Computed values

Zn₂GeO₄ in I4₁/amd, Ge-site B, substituted fraction x = 1/4
functional: DFT (LDA)
remark: doubtful: the moment doesn't fit the electron count, so bands are partly filled on this k-mesh
total magnetic moment per cell: 0.569 Bohr magnetons
highest spin moment of any atom: 0.084 Bohr magnetons

HfSeH₂ in R3m, Se-site Sb, substituted fraction x = 1/16
functional: r2SCAN+D3(BJ)
remark: doubtful
total magnetic moment per cell: 0.250 Bohr magnetons
highest spin moment of any atom: 0.056 Bohr magnetons

ordered Mg₀.₈₇₅Zn₀.₁₂₅O in P4/mmm, Mg-site Ag (site 4 of 4), substituted fraction x = 1/28
functional: AM05
total magnetic moment per cell: 1 Bohr magnetons
highest spin moment of any atom: 0.386 Bohr magnetons

scheelite-type CaMoO4 in I41/a, Ga substituting for Ca, 1 in 4
functional: DFT-r2SCAN
total magnetic moment per cell: 1 Bohr magnetons
highest spin moment of any atom: 0.401 Bohr magnetons

ordered Sn₀.₂₅Ge₀.₇₅O₂ in C2, Ge-site Al (site 2 of 2), substituted fraction x = 1/6
functional: r2SCAN+D3(BJ)-ATM
total magnetic moment per cell: 1 Bohr magnetons
highest spin moment of any atom: 0.332 Bohr magnetons

tetragonal zircon BiVO₄ in I4₁/amd, vanadium-site Re, substituted fraction x = 1/6
functional: mBEEF
total magnetic moment per cell: 1.999 Bohr magnetons
highest spin moment of any atom: 1.288 Bohr magnetons

VTe₅, Te-site Br (6-fold site) in a sheet, substituted fraction x = 1/30
functional: HSEsol
total magnetic moment per cell: 7.166 Bohr magnetons
highest spin moment of any atom: 1.953 Bohr magnetons

Ba3CaRu2O9 in P63/mmc, neutral Ca interstitial, 30-atom cell
functional: N12
remark: not the ground state; doubtful: the moment doesn't fit the electron count, so bands are partly filled on this k-mesh
total magnetic moment per cell: 0.900 Bohr magnetons
highest spin moment of any atom: 1.232 Bohr magnetons